Mg₄ZnSe₅ (space group R3m) was studied in a photovoltaic cell's simulation (drift-diffusion, with HSE06's gap and AMSET on r2SCAN's bands), where its laser power converter efficiency at a wavelength of 450 nm equals 0.00 %.
Within a photovoltaic cell's simulation (drift-diffusion, with HSE06's gap and AMSET on r2SCAN's bands), Li2Mo3S4 (space group P1) is found to have a laser power converter efficiency at a wavelength of 450 nm of 51.0 %, a J–V curve fill factor at a laser wavelength of 450 nm of 88 %, a short-circuit responsivity under a 450 nm laser of 352 mA/W and an open-circuit voltage (V_OC) at a laser wavelength of 450 nm of 1.64 V.
Li2CdSiS4 (space group Pmn21) was studied in a photovoltaic cell's simulation (drift-diffusion, with HSE06's gap and AMSET on r2SCAN's bands), where its laser power converter efficiency at a wavelength of 450 nm equals 0.00 %.
Er₃GaS₆ (space group Cmc2₁) (light: 450, lifetime: 1, gap: G0W0, bands: semilocal) was studied in a photovoltaic cell's simulation (drift-diffusion, with G0W0's gap and AMSET on r2SCAN's bands), where its laser power converter efficiency at a wavelength of 450 nm equals 0.00 %.